DFT-HSE06 gives a (100)-oriented surface of CuIn2PSe2 [I-4m2] (8.2 Å thick) a computed minimum direct band gap of 0.909 eV.

DFT-PBEsol predicts that Mg2ZnN2 [C2/m] has a G_Hill of 42.00 GPa, a modulus of elasticity (Hill average) of 109.5 GPa, a Voigt-Reuss-Hill Poisson ratio ν_VRH of 0.303, a longitudinal wave velocity of the polycrystalline aggregate of 6.449 km/s and a polycrystalline transverse sound velocity of 3.427 km/s.

DFT-PBEsol predicts that a (110)-oriented surface of ScHfRhCo [F-43m] (11.2 Å thick) has a vacuum work function of 4.11 eV.

PBEsol+SOC predicts that Pr2CuO4 [I4/mmm] has a computed Eg of 0.00 eV.

PET-OMat-S (machine-learned potential) predicts that Y7Ni2TeSe [Imm2] has a polycrystalline transverse sound velocity of 2.377 km/s and an elastic-constant Debye temperature TD of 267.8 K.

DFT-PBEsol gives a (11-20) thin film of Sc2InS (approximately 9 Å thick, indexed in the unit cell of the ordered structure) a N(E) within ~0.2 eV of EF of 0.776 states/eV per atom.

DFT-PBEsol gives Zn substituting for Al in Sr3ZrAl2O9 [P-3m1] (1 in 4) a ΔE_sub of 6.50 eV.

PET-MAD-S 1.6+D3(BJ) (machine-learned potential) predicts that CsRbI2Cl12 [R-3m] has an elastic-constant Debye temperature TD of 161.8 K.